With r²SCAN+rVV10, we obtain for the reaction RuCpEt(CO)2 → Ru(C5H5)Et(CO)* + CO* (RuCpEt(CO)2 = dicarbonyl(cyclopentadienyl)(ethyl)ruthenium) at a full inhibitor layer of bis(dimethylamino)dimethylsilane (bound by SiMe2(NMe2)2 → SiC6H17N2* + ½ H2; 1.9 per nm²), less one molecule per cell, on clean ruthenium (0001) surface (slab cell with a surface area of 1.57 nm²) (remark: an unconfirmed saddle) a shorter forming-or-breaking Ru-C distance at the TS of 1.85 Å and a longer forming-or-breaking Ru-C distance at the TS of 2.55 Å.